Computed values

Calculations on AsBa₂HgSb in P2₁/m, monoclinic with PBEsol (remark: doubtful: the gap is so narrow that the bands may be crossed or inverted) yield a calculated band gap of 0.1 eV.

With HSE06, we obtain for a (101̄0) slab of Au₂BaMgZn₂ in P3̄m1, trigonal (3.9 Å thick film) a calculated band gap of 0.0 eV.

With vdW-DF2, we obtain for MoNbSe₈TaW in Pm, monoclinic a calculated band gap of 0.0 eV.

Calculations on the (100) surface of WMoCr in P4/nmm (9.1 Å film) with r²SCAN yield a calculated band gap of 0.0 eV.

Calculations on scheelite-type GdO₄V with PBEsol+SOC yield a calculated band gap of 2.8 eV.

Calculations on C₃CaMg in Pmn2₁, orthorhombic with PBEsol yield a calculated band gap of 1.2 eV.

Calculations on a (100) slab of FOV in P4₁2₁2, tetragonal (9.2 Å thick film) with HSE06 yield a calculated band gap of 2.4 eV.

With HSE06+D3, we obtain for HfS₈TiZr₂ in P2, monoclinic a calculated band gap of 1.5 eV.

Calculations on MgZnHfO4 in Cm with HSE06 yield a calculated band gap of 4.9 eV.

With HSE06, we obtain for a (110) slab of Ag₃Pd₅ in Fmmm, orthorhombic (4.5 Å thick film) a calculated band gap of 0.0 eV.

With HISS+SOC, we obtain for InSbSn₂Te₅ in P2₁, monoclinic (remark: doubtful: the k-points may have missed a band edge, or a crossing of bands) a calculated band gap of 1.1 eV.

With HISS+SOC, we obtain for Ba₄Br₄Ge in C2/m, monoclinic a calculated band gap of 1.0 eV.

Calculations on CuPd₂Sc₃ in P3̄m1, trigonal with HSE12 yield a calculated band gap of 0.0 eV.

With HISS, we obtain for OTi₃Zn₂ in P4₁32, cubic a calculated band gap of 0.0 eV.

Calculations on a (100) slab of NbNiSi₂ in P4/nmm, tetragonal (5.3 Å thick film) with PBEsol yield a calculated band gap of 0.0 eV.

Calculations on a (110) slab of F₄Fr₅H in I4/m, tetragonal (13.7 Å thick film) with HSE12+SOC yield a calculated band gap of 3.3 eV.

Calculations on a (100) slab of CaIrRhSn₂ in P4/nmm, tetragonal (8.8 Å thick film) with HSE06 yield a calculated band gap of 0.0 eV.

With PBEsol, we obtain for a (101̄0) slab of Au₃Rh₂Y₃ in P6̄2m, hexagonal (6.2 Å thick film) a calculated band gap of 0.0 eV.

With r2SCAN+rVV10, we obtain for a (100) slab of PbTe₃ in P4/nmm, tetragonal (13.4 Å thick film) a calculated band gap of 0.0 eV.

Calculations on AlFe₆GaSi₄ in P6/mmm, hexagonal with optPBE-vdW yield a calculated band gap of 0.0 eV.

Calculations on MoN₃Ta₂ in Pmc2₁, orthorhombic with HSE06 yield a calculated band gap of 0.0 eV.

Calculations on the (10-10) surface of Ba2Ag in P-3m1 (12.3 Å film) with HSE06 yield a calculated band gap of 0.0 eV.

Calculations on a (110) slab of rock-salt ScSe in Fm3̄m, cubic (21.0 Å thick film) with r²SCAN yield a calculated band gap of 0.0 eV.

Calculations on a (001) slab of AlFe₂ in I4₁/amd, tetragonal (5.6 Å thick film) with PBEsol yield a calculated band gap of 0.0 eV.